Calculated properties

Compound, Symmetry, System, Method, Remark, Defect formation enthalpy ΔHf [eV]
RbLiPbCl6, "P312, No. 149", "neutral interstitial Kr (Kr_i), pure-element reservoirs, 27-atom supercell", GGA-PBEsol, -, 0.5
Lu2O2Se, "P63/mmc, No. 194", "neutral interstitial Lu (Lu_i), pure-element reservoirs, 30-atom supercell", HSE, doubtful: it includes the strain energy of another functional's geometry, 5.9
Ba2AgGa4Ge3, P-4m2, "neutral Ga interstitial, 30-atom cell, from the pure elements", MS-B86bl, doubtful: it includes the strain energy of another functional's geometry, 1.3
ZrMnPt2, "I4/mmm, No. 139", "neutral vacancy on the Mn sublattice (V_Mn), pure-element reservoirs, 32-atom supercell", PET-OMat-S (machine-learned potential), -, 0.6